[RPBE] Co substituting for Ru at the coincidence interface of RuAl(110) with Si-terminated 3C-SiC(111), one solute atom per 1.64 nm², matched at 13:20 surface cells, rotated by 16.1°, SiC strained by 0.8% and -1.3% (remark: the same calculation in r2SCAN missed its lab check; an idealized interface, with no sites tried inside the SiC; includes a transfer of charge that parted faces wouldn't have): Rice-Wang change in the work of separation per solute atom (negative if embrittling) (solute on the SiC fracture surface) = 0.66 eV
[HSE06 hybrid DFT] hexagonal La2O3 (P-3m1), F on O's site next to Zr on La's site, charge -1, spin 1/2, on the O site with 6 La at a mean 2.73 Å, about C1 symmetry, nucleus: Zr with 5 O at 2.05 to 2.20 Å, part of the defect, 4.22 Å from the atom with the most spin (remark: the cell is far too small for this state; the isotropic part is numerically unsure by about 3 MHz; the isotropic part lacks core polarization): isotropic ⁹¹Zr hyperfine coupling a = 1.55 MHz
[PBEsol on HSE06 geometries] wurtzite aluminium nitride (P6_3mc, #186), zirconium–hydrogen complex (Zr_Al–H_i), charge +1, spin 1/2, about Cs symmetry, nucleus: Al with 4 N at 1.88 to 1.90 Å, 3.63 Å from the atom with the most spin (remark: this charge is never the stable one; the isotropic part lacks core polarization): isotropic ²⁷Al hyperfine coupling a = 11.2 MHz, axial ²⁷Al hyperfine coupling b (A∥ = a + 2b) = 0.88 MHz
[LAK on r2SCAN geometries] amorphous In-Ga-Zn oxide (In:Ga:Zn = 1:4:1), O atom (bonded to 2 In and 1 Ga; to 2 In and 2 Ga without the defect; 2.84 Å from the defect) at interstitial H (charge -1; as H on metal; nearest metals Ga at 1.8 Å, In at 1.9 Å, Ga at 2.2 Å, Ga at 3.2 Å and Ga at 3.3 Å) (remark: such values missed their lab check; a learned potential made the glass; usually not the lowest form at this charge; includes a lasting rearrangement of the glass): quadrupole coupling C_Q of ¹⁷O = 4.25 MHz
[ωB97M-V/C-PCM//B3LYP-D4] N(CH3)4⁺-assisted Si–N cleavage by aqueous OH⁻ in the Si(CH2SiH3)(OH)2-NHSiH3 model of SiCN, associative route in 1 M pre-associated etchant with 3 extra explicit solvent waters (remark: this method missed its lab check; the change with temperature is unreliable; ωB97M-V's Si-N barriers are far below those from measured etch rates): log10 of the Eyring rate per bond in s⁻¹ (80 °C, 1 mol/L of preassociated etchant) = 1.1
[HSE06 on r2SCAN geometries] non-crystalline In–Ga–Zn oxide with [In]:[Ga]:[Zn] = 2:3:1, metal atom (of those within 4 Å) whose 1s level changes most at an O vacancy (charge +2) (remark: such values missed their lab check, which had only other elements; a learned potential made the glass; some sites include a lasting rearrangement of the glass): size of the quadrupole coupling C_Q of ¹¹⁵In (mean over 14 sites where that is In) = 302 MHz, size of the quadrupole coupling C_Q of ¹¹⁵In (lowest of 14 sites where that is In) = 190 MHz, size of the quadrupole coupling C_Q of ¹¹⁵In (highest of 14 sites where that is In) = 700 MHz, scatter (1σ) of the size of the quadrupole coupling C_Q of ¹¹⁵In (over 14 sites where that is In) = 125 MHz, size of the quadrupole coupling C_Q of ¹¹⁵In (mean over the 4 sites where it's bonded to 4 O) = 386 MHz, size of the quadrupole coupling C_Q of ¹¹⁵In (mean over the 9 sites where it's bonded to 5 O) = 262 MHz
[r2SCAN+rVV10] ZnEt2 adsorbed on bare WC(0001), ending in W, coverage 1.14 per nm², reacted: split into ZnC2H5 (on W) and C2H5 (on W), 1 Zn-C bond opened (remark: this method missed its lab check; other products may be lower): reactive adsorption energy from the gas (negative if exothermic) = -3.38 eV
[ωB97X-D3(BJ)] the gas-phase abstraction Cu(P(CH3)3)(acac) + Cl → Cu(P(CH2)(CH3)2)(acac) + HCl, acac: acetylacetonate: reaction entropy at 298 K and 1 bar = 18.5 J/(mol K), zero-point contribution to the reaction enthalpy = -15.7 kJ/mol
[r2SCAN meta-GGA] cubic magnesium monoxide (Fm-3m, #225), boron–vacancy complex (B_Mg–Va_Mg), charge -1, Cs symmetry, local vibrational mode: the highest of 4 (remark: its lab check passed, but had no case like this): harmonic wavenumber = 1251 cm-1, harmonic wavenumber (¹⁰B in place of ¹¹B at the defect's B) = 1297 cm-1
[r2SCAN+rVV10] unmodified anatase TiO2(001), etch step *TiF2 + HF(g) → *TiF2-F + H (on 1 F) (HF splitting its H-F bond; once the site has reacted with 2 HF), 1.28 nm² supercell (remark: the saddle may be that of another motion; the surface is metastable, as it has a lower form): zero-point correction to the activation barrier (from the adsorbed state) = -0.02 eV, zero-point correction to the transition-state energy (relative to the separated reactants) = 0.05 eV
[r2SCAN+rVV10] a free-standing (0001) film of 6 cation layers cut from hexagonal (P-3m1) La2O3, indexed on a 3.9 × 3.9 × 6.1 Å cell, 2×2 cell, bare, doped with 2 Sr for La and 1 O vacancy per 53 Å² cell, dopants in the second cation layer (remark: this method missed its lab check): segregation energy from the film's middle (negative if favorable) = -0.008 eV per Sr
[harmonic transition-state theory on RPBE//rev-vdW-DF2] elementary step AlH(CH3)F* → AlHF* + CH3* on RuAl(110) with mixed Al/Ru termination (remark: only an estimate, as no saddle converged): log10 of the forward rate constant in s⁻¹ (200 °C) = 10.7, log10 of the forward rate constant in s⁻¹ (300 °C) = 11.0, log10 of the forward rate constant in s⁻¹ (400 °C) = 11.2, log10 of the backward rate constant in s⁻¹ (300 °C, per site at unit coverages) = 10.7, log10 of the reaction probability per collision from the gas (300 °C) = 0.0
[PBEsol on r2SCAN+rVV10 geometries] wurtzite-phase AlN(0001) film with top and bottom WSi2(110) electrodes shorted together, 8 cation planes thick, tetragonal WSi2 strained to fit the film, abrupt single-domain model, polarized from bottom to top, with one N moved from the film's outermost layer into the electrode at the bottom interface, one per 75 Å², neutral cell (remark: not checked against measurements; an electrode reconstructed): energy to move that N into the electrode = 2.84 eV
[RPBE//r2SCAN+rVV10] amorphous SiO2 at a free-OH density of 1.4 nm⁻², reaction Si(CH3COO)3* + CH3COOH(g) → Si(CH3COO)4* + H* (on O) at a top Si atom (originally bonded to 4 O), 1.45 nm² supercell (remark: not checked against measurements; a state may be metastable; another Si also takes a fifth neighbour, which the equation doesn't show; one patch of a glass that a learned potential made; the site is in a strained three-membered ring; the surface is metastable, as it has a lower form): reaction energy of the ligand's uptake = -0.19 eV
[PBE0-D3(BJ)//ωB97X-D3(BJ)] homogeneous gas-phase protolytic reaction between TiCl3F and HCl producing TiCl4 and HF (remark: the same calculation in ωB97M-V missed its lab check on activation energies): activation enthalpy at 298 K (from separated reactants, singlet path) = 48.4 kJ/mol
[rev-vdW-DF2//r2SCAN+rVV10] a-Si3N4 (NH2 areal density = 4.3 nm⁻², NH areal density = 4.3 nm⁻²), etch step (*N)Si(OH)3 + H2O(g) → *NH + Si(OH)4(g) (H2O breaking the last Si-N back bond, with a neighbouring group of the surface as the proton's relay; once the site has reacted with 2 H2O), initial d(Si-O) = 1.63, 1.64, 1.64 Å and d(Si-N) = 1.71 Å at the reacting Si, 1.71 Å bond broken, cell area 1.16 nm² (remark: not checked against measurements; a better way to the gas may need less; its edge-sharing tetrahedra may be unusually reactive; one patch of a glass that a learned potential made; one site of one small amorphous model; the surface is metastable, as it has a lower form): desorption energy of the gaseous product = 1.12 eV
[r2SCAN meta-GGA] Aurivillius-phase SrBi2Ta2O9 (Cmc21), Pt on Ta's site: Bader charge of the Pt atom (defect charge +5) = 2.10 e, Bader charge of the Pt atom (defect charge +4) = 2.12 e, Bader charge of the Pt atom (defect charge +1) = 2.01 e, Bader charge of the Pt atom (defect charge 0) = 1.87 e, Bader charge of the Pt atom (defect charge -1) = 1.71 e, Bader charge of the Pt atom (defect charge -3) = 1.03 e
[harmonic transition-state theory on r2SCAN+rVV10//rev-vdW-DF2] elementary step Co(CO)3(NO)* → Co(CO)2(NO)* + CO* on CoAl(110) (Al/Co termination) precovered with 4.4 CH3 per nm², supercell area of 0.91 nm² (remark: the same calculation in rev-vdW-DF2 missed its lab check on clean surfaces' barriers; the layer rearranges into a higher form than its reference, and a lower one may exist; the saddle has no imaginary mode on a rigid slab; the slab's lower magnetic state isn't used; may be too fast, as any rise to the separated fragments isn't counted; further bonds break past the saddle): log10 of the forward rate constant in s⁻¹ (200 °C) = 12.4, log10 of the forward rate constant in s⁻¹ (300 °C) = 12.4, log10 of the forward rate constant in s⁻¹ (400 °C) = 12.4
[r2SCAN with HSE06 band edges] rhombohedral BaTiO3 (R3m), Sb on Ba's site: zero phonon line (electron capture at charge +3) = 2.94 eV, relaxation energy (electron capture at charge +3) = 1.04 eV, mean phonon energy (electron capture at charge +3) = 58 meV, lower bound on the Huang Rhys factor (electron capture at charge +3) = 17.9, classical barrier to nonradiative capture (electron capture at charge +3) = 0.86 eV, emission width at 300 K (electron capture at charge +3) = 0.65 eV
[ωB97M-V//ωB97X-D3(BJ)] reaction ZnCl2(g) + Si2Cl6(g) → Zn(SiCl3)Cl(g) + SiCl4(g) (remark: not checked against measurements): reaction enthalpy at 298 K = -6.3 kJ/mol, Gibbs energy of reaction at 100 °C and 1 bar = -11.1 kJ/mol, Gibbs energy of reaction at 200 °C and 1 bar = -13.0 kJ/mol, Gibbs energy of reaction at 300 °C and 1 bar = -14.9 kJ/mol, Gibbs energy of reaction at 400 °C and 1 bar = -16.9 kJ/mol
[DFT-LDA] layered hexagonal (held flat) GaN with Ca on 18.8% of the cation sites and compensating vacancies on 6.25% of the N sites, stress-free, one quasi-random Ga39Ca9N45 cell (remark: not checked against measurements): lattice constant a = 3.377 Å, lattice constant c = 4.686 Å
[HSE06 ΔSCF on r2SCAN+rVV10 geometries] beta-Ga2O3 (010) (clean surface), C atom (in C2H6Ga; bonded to 3 H and Ga; C-Ga 1.97 Å) of reacted GaMe3 (split into C2H6Ga (on O) and CH3 (on Ga)), adsorbed at a surface density of 0.73 × 10¹⁴ per cm² (remark: not checked against measurements; the surface is metastable, as it has a lower form; other products may be lower): core-level C 1s binding-energy shift (relative to C bonded to 3 H and Ga in gaseous GaMe3) = 0.37 eV
[r2SCAN meta-GGA] zinc blende aluminium arsenide (F-43m, #216), copper on the aluminum site, ground-state configuration in each charge state (remark: the spin is unsure; not checked against measurements): lowest principal value of the elastic dipole (positive if it expands the crystal) (charge 0) = -4.3 eV, middle principal value of the elastic dipole (positive if it expands the crystal) (charge 0) = -3.5 eV, highest principal value of the elastic dipole (positive if it expands the crystal) (charge 0) = 2.1 eV
[r2SCAN meta-GGA] non-crystalline In–Ga–Zn oxide with [In]:[Ga]:[Zn] = 1:1:2, O atom (neighbours Ga at 1.87 Å (which has 3 O), Ga at 1.88 Å (4 O), In at 2.08 Å (4 O); 3.0 Å from the defect) at an O vacancy holding one H (charge 0; as H on metal; the missing O was bonded to 2 Ga and 1 Zn; nearest metals Ga at 1.5 Å, Zn at 2.0 Å, In at 3.0 Å, Zn at 3.2 Å and Zn at 3.3 Å) (remark: not checked against measurements; a learned potential made the glass; this form is never the stable one in HSE06): isotropic ¹⁷O hyperfine coupling = -84.0 MHz, principal ¹⁷O hyperfine value (smallest in size) = -75.0 MHz, principal ¹⁷O hyperfine value (middle in size) = -76.0 MHz, principal ¹⁷O hyperfine value (largest in size) = -102 MHz
[r2SCAN molecular dynamics] ordered In0.5Ga0.5As, Ga recoil, CuAu-ordered ZB, knock-on atom with 4 As neighbours, 144-atom box at 0 K, near-[111] recoil (≈3° off), 5° off the nearest bond, undeflected path passing 0.2 Å from the As atom 2.5 Å ahead (remark: not checked against measurements): energy stored in the relaxed damage (after a recoil of 13.1 eV) = 3.52 eV, energy stored in the relaxed damage (after a recoil of 14.3 eV) = 2.74 eV, energy stored in the relaxed damage (after a recoil of 15.7 eV) = 5.38 eV, energy stored in the relaxed damage (after a recoil of 17.2 eV) = 5.51 eV
[r2SCAN+rVV10] short-circuited metal-insulator-metal stack (metal: Mo(110), insulator: wurtzite Al0.67Sc0.33N(0001)), 8 cation planes thick, ordered alloy with zigzag chains of the rarer cation, bcc Mo strained to fit the film, abrupt single-domain model, with Ru in place of the metal of the electrode's first plane at its top interface (remark: not checked against measurements; an electrode reconstructed; such voltages were far off in lab checks, mostly with the wrong sign): built-in voltage (top electron barrier minus bottom, at zero displacement field) = 0.24 V
[r2SCAN+rVV10] hydroxylated monoclinic ZrO2(-111), with 2.3 terminal OH, 2.3 bridging OH and 2.3 H2O per nm², reaction O-H* + Si2Cl6 → O-Si(SiCl3)Cl2* + HCl (first ligand exchange; SiCl3 = trichlorosilyl), cell area 1.33 nm²: zero-point correction to the adsorption energy before reaction = 0.01 eV
[harmonic transition-state theory on r2SCAN+rVV10//rev-vdW-DF2] CH3CH(CH2)CH3 transfer from Al(CH3CH(CH2)CH3)3F* to the Al/Ir-terminated IrAl(110) surface to give Al(CH3CH(CH2)CH3)2F* and CH3CH(CH2)CH3* (remark: the same calculation in rev-vdW-DF2 missed its lab check on barriers; a bond is so stretched that an adsorbate may be little more than its pieces; the path may not begin at the reactant's pose; DFT didn't follow the whole path): log10 of the forward rate constant in s⁻¹ (200 °C) = 6.3, log10 of the forward rate constant in s⁻¹ (300 °C) = 7.3, log10 of the forward rate constant in s⁻¹ (400 °C) = 8.1, log10 of the backward rate constant in s⁻¹ (300 °C, per site at unit coverages) = -4.7
[r2SCAN meta-GGA] Ru2Al3 (I4/mmm), dissolved K, rich limits set by the pure elements or spontaneous vacancies, ignoring other compounds (remark: this method missed its lab check; this route is in doubt): equilibrium activation energy of diffusion by Al vacancies, from its most stable site (Ru-rich) = 3.02 eV, equilibrium activation energy of diffusion by Al vacancies, from its most stable site (Al-rich) = 6.22 eV
[r2SCAN with semicore states] amorphous oxide of Ga and Zn in the atomic ratio 1:1, Zn atom (bonded to 4 O at 1.94 to 2.08 Å), pristine structure from quench run 3 (remark: such values missed their lab check; a learned potential made the glass): quadrupole coupling C_Q of ⁶⁷Zn = 13.1 MHz
[one-shot HSE06 on r2SCAN+rVV10 orbitals and geometries] substrate-free HfO2 film with a thickness of 5 cation layers, cut parallel to the (111) plane of the polar Pca21 crystal, 45 Å² surface cell with 1 × (3 O removed, 2 N substituted in) on each side, polar along [001] (remark: not checked against measurements): change in ionisation energy from the bare film (from the bulk band edge, mean of both faces) = -0.79 eV
[ωB97M-V/SMD//B3LYP-D4] Si–Si backbond cleavage by aqueous HF2⁻ at SiH-Si in the H-terminated Si9 dimer cluster model of Si(100), 3 additional explicit water molecules, 1 M etchant, associative mechanism (remark: this method missed its lab check): gas-phase electronic part of the Gibbs energy barrier at 25 °C = -41.1 kJ/mol, continuum solvation part of the Gibbs energy barrier at 25 °C = 91.3 kJ/mol, zero-point part of the Gibbs energy barrier at 25 °C = 3.1 kJ/mol, thermal enthalpy part of the Gibbs energy barrier at 25 °C = 4.9 kJ/mol, entropic (-TΔS) part of the Gibbs energy barrier at 25 °C = 45.1 kJ/mol